r²SCAN+U gives α-FeSO<sub>4</sub> a distance to the next valence band of its spin of 0.14 eV.
r²SCAN gives Cu<sub>2</sub>Al (No. 63) an interband ε2 (0.5 eV) of 30, an interband ε2 (0.75 eV) of 27, an interband ε2 (1 eV) of 37, an interband ε2 (1.25 eV) of 17, an interband ε2 (1.5 eV) of 9.3 and an interband ε2 (2 eV) of 7.4.
HSE06 predicts that La4Ce3NdN8 (R-3m) (remark: 4f levels left out) has a calculated band gap of 0.00 eV.
r²SCAN gives DyNi3Al9 (R32) a mean Bader basin volume (Dy) of 16.5 Å³, a mean Bader basin volume (Ni) of 29.3 Å³ and a mean Bader basin volume (Al) of 11.0 Å³.